When the step along [-12-10] on the (10-10) surface of Ru (P63/mmc) (unreconstructed, terrace ending in a close pair of planes, one layer high, from the vicinal (20-21) surface with terraces 8.5 Å wide, lowest-energy edge termination in PBEsol, whose least coordinated atom is Ru with 8 neighbours) is calculated with LDA on rescaled PBEsol geometries (remark: the same calculation in r2SCAN+rVV10 missed its lab check), the step formation energy per period is 288 meV and the step formation energy per length is 107.5 meV/Å.
We ran transition-state theory on PBEsol with r2SCAN+rVV10's prefactor on a single Ru adatom on W(110) with Pt in a quarter of its top layer (remark: not checked against measurements; the added element's arrangement is assumed; the prefactor is assumed, and may be tenfold off) and found that its rate per path of exchange with a surface atom (25 °C) is 5.1e-06 s⁻¹, its rate per path of exchange with a surface atom (100 °C) is 0.017 s⁻¹, its rate per path of exchange with a surface atom (250 °C) is 180 s⁻¹ and its rate per path of exchange with a surface atom (400 °C) is 30000 s⁻¹.
We ran r2SCAN on r2SCAN+rVV10 geometries on a C atom (in C8H21HfN2O2; bonded to 3 H and C; one of 2 alike) of the adsorbed product of the step O-Hf(NEtMe)3* + glycol → O-Hf(NEtMe)2(OCH2CH2OH)* + HNEtMe (earlier: Hf(NEtMe)4 binds at O-H and loses NEtMe as HNEtMe) on α-cristobalite SiO2(101) with 4.9 single silanols per nm² (coverage 0.61 per nm²) (remark: the product may have lower forms) and found that its Bader charge of C (ground state) is 0.03 e, its Bader charge of C (with the core hole, counting its charge) is -1.06 e, its adsorbate's gain of Bader electrons with the core hole (which overstates the charge transfer) is 0.05 and its range of the initial-state C 1s shifts over the like atoms (highest less lowest) is 0.30 eV.
We ran r2SCAN with semicore states on a Zn atom (bonded to 4 O at 1.90 to 1.99 Å) in amorphous phase of In-Ga-Zn-O with 1:3:6 cation stoichiometry (quenched structure 4, no defects) (remark: such values missed their lab check; a learned potential made the glass) and found that its quadrupole coupling C_Q of ⁶⁷Zn is -13.3 MHz.
We ran DFT (PBEsol) on Zr on Ti's site in alpha-Ti (P63/mmc) (remark: this method missed its lab check) and found that its change in formation energy at a hydrostatic volume change of -1.5% is 66 meV, its change in formation energy at a hydrostatic volume change of +1.5% is -64 meV, its change in formation energy at -2% biaxial strain in the (001) plane is 100 meV, its change in formation energy at +2% biaxial strain in the (001) plane is -106 meV, its change in formation energy at -1% strain under uniaxial stress along [100] is 14 meV and its change in formation energy at +1% strain under uniaxial stress along [100] is -16 meV.
When the reaction Sn* + 4 F* + Hacac(g) → Sn vacancy + SnF3(acac)(g) + HF(g) at a top Sn atom (originally bonded to 6 F) on SnF₄(001) surface (surface unit cell of 1.65 nm²) is calculated with rev-vdW-DF2//r2SCAN+rVV10 (remark: r2SCAN+rVV10 missed its lab check on which materials etch), the overall reaction energy per atom removed is 2.91 eV.
When aqueous W-O scission with HF as the etching species (WO₂(OH)-OWO₂OH cluster for WO₃) (3 additional explicit water molecules, 1 M etchant, pathway in which the metal first binds the incoming group) is calculated with ωB97M-V/SMD//B3LYP-D4 (remark: this method missed its lab check; in ωB97M-V/SMD it lies below a neighboring minimum, so is no barrier from that side; includes the metal's uptake of water; the metal may hold too few waters; forms with a further bridge, which can be much lower, were left out), the Gibbs energy of the first transition state relative to the separated reactants (W-F forms, 25 °C) is -15.1 kJ/mol.
When an In atom (bonded to 5 O; 3.73 Å from the defect) at interstitial H (charge -1; as a hydroxyl; nearest metals In at 2.6 Å, Ga at 2.7 Å, In at 2.7 Å, In at 3.1 Å and Zn at 3.2 Å) in amorphous phase of In-Ga-Zn-O with 10:1:1 cation stoichiometry is calculated with HSE06 on r2SCAN geometries (remark: such values missed their lab check, which had only other elements; a learned potential made the glass; metals trap two of the electrons, and in HSE06 such forms are almost never as stable as charge +1; includes a lasting rearrangement of the glass), the quadrupole coupling C_Q of ¹¹⁵In is -162 MHz.
When the aqueous half-reaction [CrF3(H2O)3] + e⁻ ⇌ [CrF3(H2O)]⁻ + 2 H2O is calculated with ωB97M-V/SMD//B3LYP-D4 with no outer waters and a literature proton hydration energy (remark: this method missed its lab check; the method's mean absolute error on like measurements is 0.49 V; a structure keeps a stray imaginary mode), the standard reduction potential vs SHE is -0.67 V.
When the first transition state in the aqueous cleavage of the Si-O bond of Si(CH3)(OH)2-OSiH3 (a cluster model of a low-k organosilicate) by OH⁻ (3 further explicit waters, etchant at 1 mol/L, associative path; at this point: Si-O forms) is calculated with ωB97M-V/SMD//B3LYP-D4, the Si-O Wiberg bond order (bond to the leaving group) is 0.62, the intrinsic atomic orbital charge on the central Si is 1.78 e, the intrinsic atomic orbital charge on the leaving O is -1.03 e and the Si-O Wiberg bond order (forming bond) is 0.23.
When the gas-phase dissociation CF3SF5⁺ (in loosely held pieces) → SF5⁺ + CF3 (parent molecule: trifluoromethylsulfur pentafluoride) is calculated with ωB97M-V//ωB97X-D3(BJ) (remark: not checked against measurements), the dissociation energy at 0 K is 2.14 eV.
When an Ir-for-Al substitution in alpha-Al₂O₃ (total spin moment of 0 μB in the 0 charge state and 1 μB in the -1 charge state) is calculated with HISS (remark: such values missed their lab check), the emission width at 0 K (hole capture at charge -1) is 0.84 eV.